Simulation summary

r2SCAN+rVV10 predicts that SnB$_2$O$_3$F$_2$ (P31m) has a vertical energy gap from the conduction band edge to the next band up of 1.42 eV, a closest approach in energy of the top valence band to the next lower band around the VBM of 1.65 eV, a hole effective mass in the lightest direction of 1.04 m0, a highest hole effective mass in any crystal direction of 2.61 m0, a depth of the highest opposite-spin valence state below the valence band maximum of 0.00 eV and an energy separation between the highest and second-highest valence bands at the VBM k-point of 1.91 eV.

r2SCAN+rVV10 gives GaCoLa$_2$O$_6$ (R-3) a vertical energy gap from the conduction band edge to the next band up of 1.39 eV, a closest approach in energy of the top valence band to the next lower band around the VBM of 0.07 eV, a hole effective mass in the lightest direction of 3.75 m0, a highest hole effective mass in any crystal direction of 5.06 m0, a depth of the highest opposite-spin valence state below the valence band maximum of 0.00 eV and an energy separation between the highest and second-highest valence bands at the VBM k-point of 0.19 eV.

r2SCAN gives GeSiS$_4$ (P2$_1$/c) a vertical energy gap from the conduction band edge to the next band up of 0.20 eV, a closest approach in energy of the top valence band to the next lower band around the VBM of 0.00 eV, a hole effective mass in the lightest direction of 1.17 m0, a depth of the highest opposite-spin valence state below the valence band maximum of 0.00 eV and an energy separation between the highest and second-highest valence bands at the VBM k-point of 0.01 eV.

r2SCAN predicts that InSiS$_3$ (R-3) has a vertical energy gap from the conduction band edge to the next band up of 1.12 eV, a closest approach in energy of the top valence band to the next lower band around the VBM of 0.49 eV, a hole effective mass in the lightest direction of 1.09 m0, a highest hole effective mass in any crystal direction of 1.17 m0, a depth of the highest opposite-spin valence state below the valence band maximum of 0.00 eV and an energy separation between the highest and second-highest valence bands at the VBM k-point of 0.70 eV.

r2SCAN+rVV10 gives Ho6OsO12 (R-3) a vertical energy gap from the conduction band edge to the next band up of 4.21 eV, a closest approach in energy of the top valence band to the next lower band around the VBM of 0.10 eV, a hole effective mass in the lightest direction of 4.48 m0, a highest hole effective mass in any crystal direction of 4.69 m0, a depth of the highest opposite-spin valence state below the valence band maximum of 1.01 eV and an energy separation between the highest and second-highest valence bands at the VBM k-point of 0.30 eV.

r2SCAN+rVV10 predicts that VZrO$_4$ (P2/c) has a vertical energy gap from the conduction band edge to the next band up of 0.54 eV, a closest approach in energy of the top valence band to the next lower band around the VBM of 0.09 eV, a hole effective mass in the lightest direction of 1.42 m0, a highest hole effective mass in any crystal direction of 3.59 m0, a depth of the highest opposite-spin valence state below the valence band maximum of 2.31 eV and an energy separation between the highest and second-highest valence bands at the VBM k-point of 0.49 eV.

r2SCAN+rVV10 predicts that MnZnO$_3$ (R-3) has a vertical energy gap from the conduction band edge to the next band up of 0.52 eV, a closest approach in energy of the top valence band to the next lower band around the VBM of 0.24 eV, a hole effective mass in the lightest direction of 2.37 m0, a highest hole effective mass in any crystal direction of 2.79 m0, a depth of the highest opposite-spin valence state below the valence band maximum of 0.62 eV and an energy separation between the highest and second-highest valence bands at the VBM k-point of 0.53 eV.

r2SCAN+rVV10 gives GaSiO3 (P-31m) a vertical energy gap from the conduction band edge to the next band up of 2.08 eV, a closest approach in energy of the top valence band to the next lower band around the VBM of 1.30 eV, a hole effective mass in the lightest direction of 0.30 m0, a highest hole effective mass in any crystal direction of 1.61 m0, a depth of the highest opposite-spin valence state below the valence band maximum of 0.00 eV and an energy separation between the highest and second-highest valence bands at the VBM k-point of 1.49 eV.

r2SCAN+rVV10 predicts that akermanite dicalcium magnesium disilicate has a vertical energy gap from the conduction band edge to the next band up of 1.56 eV, a closest approach in energy of the top valence band to the next lower band around the VBM of 0.00 eV, a hole effective mass in the lightest direction of 1.61 m0, a highest hole effective mass in any crystal direction of 22.03 m0, a depth of the highest opposite-spin valence state below the valence band maximum of 0.00 eV and an energy separation between the highest and second-highest valence bands at the VBM k-point of 0.05 eV.

r2SCAN+rVV10 gives ZrCaSi$_2$O$_7$ (C2) a vertical energy gap from the conduction band edge to the next band up of 0.23 eV, a closest approach in energy of the top valence band to the next lower band around the VBM of 0.14 eV, a hole effective mass in the lightest direction of 2.35 m0, a highest hole effective mass in any crystal direction of 5.56 m0, a depth of the highest opposite-spin valence state below the valence band maximum of 0.00 eV and an energy separation between the highest and second-highest valence bands at the VBM k-point of 0.42 eV.

r2SCAN+rVV10 gives CdBa$_2$Se$_3$ (Pnma) a vertical energy gap from the conduction band edge to the next band up of 0.15 eV, a closest approach in energy of the top valence band to the next lower band around the VBM of 0.00 eV, a hole effective mass in the lightest direction of 0.75 m0, a highest hole effective mass in any crystal direction of 3.04 m0, a depth of the highest opposite-spin valence state below the valence band maximum of 0.00 eV and an energy separation between the highest and second-highest valence bands at the VBM k-point of 0.06 eV.

r2SCAN+rVV10 gives InAlO3 (P63/mmc) a vertical energy gap from the conduction band edge to the next band up of 1.77 eV, a closest approach in energy of the top valence band to the next lower band around the VBM of 0.12 eV, a hole effective mass in the lightest direction of 1.19 m0, a highest hole effective mass in any crystal direction of 3.07 m0, a depth of the highest opposite-spin valence state below the valence band maximum of 0.00 eV and an energy separation between the highest and second-highest valence bands at the VBM k-point of 0.53 eV.

r2SCAN predicts that monoclinic strontium monoaluminate has a vertical energy gap from the conduction band edge to the next band up of 2.15 eV, a closest approach in energy of the top valence band to the next lower band around the VBM of 0.00 eV, a hole effective mass in the lightest direction of 4.77 m0, a highest hole effective mass in any crystal direction of 15.07 m0, a depth of the highest opposite-spin valence state below the valence band maximum of 0.00 eV and an energy separation between the highest and second-highest valence bands at the VBM k-point of 0.13 eV.

r2SCAN+rVV10 predicts that β-distrontium silicate has a vertical energy gap from the conduction band edge to the next band up of 0.95 eV, a closest approach in energy of the top valence band to the next lower band around the VBM of 0.00 eV, a hole effective mass in the lightest direction of 2.95 m0, a highest hole effective mass in any crystal direction of 13.94 m0, a depth of the highest opposite-spin valence state below the valence band maximum of 0.00 eV and an energy separation between the highest and second-highest valence bands at the VBM k-point of 0.08 eV.

r2SCAN+rVV10 gives cubic potassium metaaluminate a vertical energy gap from the conduction band edge to the next band up of 3.38 eV, a closest approach in energy of the top valence band to the next lower band around the VBM of 0.00 eV, a hole effective mass in the lightest direction of 2.02 m0, a highest hole effective mass in any crystal direction of 2.02 m0, a depth of the highest opposite-spin valence state below the valence band maximum of 0.00 eV and an energy separation between the highest and second-highest valence bands at the VBM k-point of 0.78 eV.

r2SCAN predicts that VTl$_3$Se$_4$ (I-43m) has a vertical energy gap from the conduction band edge to the next band up of 0.28 eV, a closest approach in energy of the top valence band to the next lower band around the VBM of 0.00 eV, a hole effective mass in the lightest direction of 1.58 m0, a highest hole effective mass in any crystal direction of 1.58 m0, a depth of the highest opposite-spin valence state below the valence band maximum of 0.00 eV and an energy separation between the highest and second-highest valence bands at the VBM k-point of 0.00 eV.

r2SCAN gives CdCa$_2$S$_3$ (Fdd2) a vertical energy gap from the conduction band edge to the next band up of 0.77 eV, a closest approach in energy of the top valence band to the next lower band around the VBM of 0.00 eV, a hole effective mass in the lightest direction of 3.65 m0, a depth of the highest opposite-spin valence state below the valence band maximum of 0.00 eV and an energy separation between the highest and second-highest valence bands at the VBM k-point of 0.08 eV.

r2SCAN predicts that SnTi$_2$CaO$_6$ (Amm2) has a vertical energy gap from the conduction band edge to the next band up of 1.27 eV, a closest approach in energy of the top valence band to the next lower band around the VBM of 1.61 eV, a hole effective mass in the lightest direction of 0.57 m0, a highest hole effective mass in any crystal direction of 3.33 m0, a depth of the highest opposite-spin valence state below the valence band maximum of 0.00 eV and an energy separation between the highest and second-highest valence bands at the VBM k-point of 1.70 eV.

r2SCAN+rVV10 gives ScBiS$_3$ (R3c) a vertical energy gap from the conduction band edge to the next band up of 0.17 eV, a closest approach in energy of the top valence band to the next lower band around the VBM of 0.21 eV, a hole effective mass in the lightest direction of 0.95 m0, a highest hole effective mass in any crystal direction of 1.03 m0, a depth of the highest opposite-spin valence state below the valence band maximum of 0.00 eV and an energy separation between the highest and second-highest valence bands at the VBM k-point of 0.57 eV.

r2SCAN gives NaAsS$_2$ (P2$_1$/c) a vertical energy gap from the conduction band edge to the next band up of 1.68 eV, a closest approach in energy of the top valence band to the next lower band around the VBM of 0.11 eV, a hole effective mass in the lightest direction of 1.14 m0, a highest hole effective mass in any crystal direction of 2.25 m0, a depth of the highest opposite-spin valence state below the valence band maximum of 0.00 eV and an energy separation between the highest and second-highest valence bands at the VBM k-point of 0.38 eV.

r2SCAN+rVV10 gives AlCdSbSe (R3m) a vertical energy gap from the conduction band edge to the next band up of 1.50 eV, a closest approach in energy of the top valence band to the next lower band around the VBM of 0.00 eV, a hole effective mass in the lightest direction of 0.31 m0, a highest hole effective mass in any crystal direction of 1.92 m0, a depth of the highest opposite-spin valence state below the valence band maximum of 0.00 eV and an energy separation between the highest and second-highest valence bands at the VBM k-point of 0.00 eV.

r2SCAN+rVV10 predicts that Zn$_2$TeO$_5$ (C2/c) has a vertical energy gap from the conduction band edge to the next band up of 2.78 eV, a closest approach in energy of the top valence band to the next lower band around the VBM of 0.22 eV, a hole effective mass in the lightest direction of 1.36 m0, a highest hole effective mass in any crystal direction of 14.14 m0, a depth of the highest opposite-spin valence state below the valence band maximum of 0.00 eV and an energy separation between the highest and second-highest valence bands at the VBM k-point of 0.45 eV.

r2SCAN+rVV10 predicts that B3 beryllium telluride has a vertical energy gap from the conduction band edge to the next band up of 0.67 eV, a closest approach in energy of the top valence band to the next lower band around the VBM of 0.00 eV, a hole effective mass in the lightest direction of 0.41 m0, a highest hole effective mass in any crystal direction of 0.41 m0, a depth of the highest opposite-spin valence state below the valence band maximum of 0.00 eV and an energy separation between the highest and second-highest valence bands at the VBM k-point of 0.00 eV.

r2SCAN+rVV10 predicts that zinc blende silver monoiodide has a vertical energy gap from the conduction band edge to the next band up of 4.54 eV, a closest approach in energy of the top valence band to the next lower band around the VBM of 0.00 eV, a hole effective mass in the lightest direction of 0.82 m0, a highest hole effective mass in any crystal direction of 0.82 m0, a depth of the highest opposite-spin valence state below the valence band maximum of 0.00 eV and an energy separation between the highest and second-highest valence bands at the VBM k-point of 0.00 eV.